{"compound": "CrFe2Pd2", "space_group": "I4/mmm", "system": "at 1.5 GPa", "method": "PBEsol+DMFT", "largest lasting moment of a d shell in the paramagnet [μB]": 2.371, "largest instantaneous moment of a d shell [μB]": 3.051}
{"compound": "MoVS2Se2", "space_group": "P3m1", "system": "at 2 GPa", "method": "PBEsol+DMFT", "largest lasting moment of a d shell in the paramagnet [μB]": 0.508, "largest instantaneous moment of a d shell [μB]": 1.841, "mass enhancement of the quasiparticles": 1.467}
{"compound": "O6PbRuTe", "space_group": "P312", "method": "PBEsol+DMFT", "largest lasting moment of a d shell in the paramagnet [μB]": 1.688, "largest instantaneous moment of a d shell [μB]": 2.055}
{"compound": "MoReS6Ti", "space_group": "Cm", "system": "at 4.5 GPa", "method": "PBEsol+DMFT", "largest lasting moment of a d shell in the paramagnet [μB]": 0.094, "largest instantaneous moment of a d shell [μB]": 1.736, "mass enhancement of the quasiparticles": 1.105}